First-principles data

crystal, space group, system, functional, remark, result
amorphous Si3N4 with 4.3 F and 4.3 NH per nm², -, "etch step (*N)2SiF2 + HF(g) + NH3(g) → (*N)SiF3 + *NH + NH3(g) (HF breaking the Si-N back bond, with NH3 as the proton's relay; once the site has reacted with 1 HF), at the Si that starts bonded to F at 1.58, F at 1.58, N at 1.72 and N at 1.74 Å, whose 1.72 Å bond breaks, 1.16 nm² cell", rev-vdW-DF2//r²SCAN+rVV10, "r2SCAN+rVV10 missed its lab check on barriers; a higher saddle may lie on the way; its edge-sharing tetrahedra may be unusually reactive; one patch of a glass that a learned potential made; one site of one small amorphous model; the surface is metastable, as it has a lower form", transition-state energy minus the sum of the isolated reactant energies -0.45 eV; activation energy of the reverse reaction starting from the adsorbed products 0.87 eV
CCHCO on Cu(111), -, -, rev-vdW-DF2, this method missed its lab check, "E_form (ref. CH4(g), H2O(g), H2(g)) 6.10 eV"
SiFI* → SiF* + I* on the Si-terminated tetragonal WSi2(112) surface, -, -, r²SCAN+rVV10//rev-vdW-DF2, the same calculation in rev-vdW-DF2 missed its lab check; the saddle is mainly another motion than the bond's breaking, activation barrier relative to the adsorbed reactant 0.09 eV
Re(NH2) + O⁻ channel of DEA to gaseous ReO(NH2), -, -, r²SCAN-D4//ωB97X-D3(BJ), not checked against measurements, thermodynamic threshold energy at 0 K 5.75 eV
"fluorinated α-Al2O3(0001), with 5.1 terminal F and 5.1 bridging F per nm²", -, surface Al atom (bonded to 2 F and 2 O; 1.6 Å below the surface's top heavy atom; one of 7 alike), r²SCAN on r²SCAN+rVV10 geometries, -, ground-state q_Bader(Al) 2.50 e; Bader charge of Al with the core hole (hole charge included) 3.02 e
zincblende AsGa, "F-43m, No. 216", "nitrogen–vacancy complex (N(As)–Va(As)), charge 0, spin 1/2, about C1 symmetry, nucleus: As with 4 Ga at 2.44 to 2.56 Å, 2.56 Å from the atom with the most spin", DD-PBE0 on HSE06 geometries, this charge is never the stable one; the isotropic part lacks core polarization, Fermi contact hyperfine constant of ⁷⁵As 164 MHz; axial component T of the As-75 hyperfine tensor (A∥ = a_iso + 2T) 22.5 MHz
F on O's site in amorphous In-Zn oxide (In:Zn = 5:1), -, "at an O site originally bonded to Zn at 1.97 Å, Zn at 2.01 Å, In at 2.16 Å, In at 2.18 Å", HSE06 (relaxed in HSE06), a learned potential made the glass; not checked against measurements; one site in one model, "reaction energy for filling the oxygen vacancy with ½F2 (charge state 0 → +1, Fermi level at the CBM, negative if favorable) -5.39 eV; reaction energy for filling the oxygen vacancy with ½F2 (charge state +2 → +1, Fermi level at the CBM, negative if favorable) -4.17 eV"
interstitial oxygen in amorphous indium gallium zinc oxide (In:Ga:Zn = 3:1:2), -, "peroxide when q = 0, with d(O–In) = 2.15, 2.17 Å for one O, d(O–Zn) = 2.00 Å and d(O–In) = 2.26 Å for the other", HSE06, "a learned potential made the glass; not checked against measurements, and a related check on crystals missed; a single hole may be bound too weakly; one site in one model", effective correlation energy U_eff -0.52 eV
B3 AlP, -, "tin at the phosphorus position (Sn(P)), 1×10²⁰ cm⁻³ of defects in the -1 charge state, neglecting phonon-carrier scattering", r²SCAN + T-matrix and Boltzmann transport, this method missed its lab check on dopants that give free carriers, "κ_L (300 K, defect mass perturbation only) 47.7 W/(m K)"
hydrogen–bromine neutral-atom pair in isolation, -, lowest-energy electronic state found, scalar-relativistic r²SCAN, -, highest occupied orbital eigenvalue ε_H at 0.05 Å -9.49 eV; highest occupied orbital eigenvalue ε_H at 0.07 Å -9.47 eV; highest occupied orbital eigenvalue ε_H at 0.1 Å -9.43 eV; highest occupied orbital eigenvalue ε_H at 0.125 Å -9.37 eV; highest occupied orbital eigenvalue ε_H at 0.15 Å -9.31 eV; highest occupied orbital eigenvalue ε_H at 0.2 Å -9.22 eV
one In atom on free-standing monolayer 1T-PtSe2 with one Se vacancy in the upper face, -, -, r²SCAN+rVV10, "this method missed its lab check; may not be converged; the highest hop lies on one face, not in the crossing", "E_TS (through-sheet penetration, free atom = 0) -1.44 eV; E_TS for penetration vs. bulk In 1.21 eV; relative energy of the pass-through transition state (zero: adatom on pristine sheet) 0.29 eV"
pristine Mo(110), -, "reaction [O]* + MoO2Cl2 → Cl* + [O]MoO2Cl* at a full inhibitor layer of butanoic acid (bound by nPrCOOH → C4H7O* + O* + ½ H2; 3.9 per nm²), A = 1.54 nm² per cell", r²SCAN+rVV10, not checked against measurements, "transition-state level, with the zero of energy at the separated reactants -0.75 eV; activation barrier relative to the adsorbed state 0.67 eV; ΔE_r for forming the adsorbed products from the non-interacting reactants -1.96 eV; reaction energy from the separated reactants to the separated products 3.26 eV"
face-centered cubic Au, -, "oxygen at an interstitial site (O(i)), lowest-energy structure on the migration pathway", RPBE, the same calculation in PBEsol missed its lab check, "principal value of the isotropic elastic dipole tensor, P (positive = expansive) 12.0 eV"
dipolar dissociation (DD) channel e⁻ + HO2 → H⁻ + [O2]⁺ + e⁻ (gas phase), -, parent molecule: hydroperoxyl radical, r²SCAN-D4//ωB97X-D3(BJ), not checked against measurements, thermodynamic threshold energy at 0 K 13.65 eV
m-O2Zr, -, "nitrogen–vacancy complex (N(O)–Va(O)), global-minimum configuration found for each charge state", HSE06, the supercell may bias an open shell's anisotropy; not checked against measurements, "thermodynamic transition level ε(+1/0) relative to the valence band maximum at a hydrostatic volumetric strain of -1.5% 4.000 eV; thermodynamic transition level ε(+1/0) relative to the valence band maximum at a hydrostatic volumetric strain of +1.5% 4.026 eV; ε(+1/0) − E_VBM at -2% biaxial (001) strain 4.102 eV; ε(+1/0) − E_VBM at +2% biaxial (001) strain 3.986 eV; defect level E(+1/0) − E_v, uniaxially stressed along [100] to -1% strain 4.028 eV; defect level E(+1/0) − E_v, uniaxially stressed along [100] to +1% strain 3.986 eV"
free-standing (011) slab of polar orthorhombic (Pca21) HfO2 with 8 cation layers, -, "polar axis [001], F-substituted surfaces, 1 O per 37 Å² on each face exchanged for 2 F apiece", r²SCAN on r²SCAN+rVV10 geometries, "not checked against measurements; includes the effect of the field from its faces' net charge; it may have no barrier to the lower form; rough, as the bare film leaves this phase; only metastable", "reaction energy ΔE_r of the pristine film with HF, releasing H2O, per O replaced by 2 F (negative if favourable) -2.167 eV"